Simulation summary

Ta₂S₅ (010) (Pmmn), 22.5 Å thin film by WC → work function φ 5.21 eV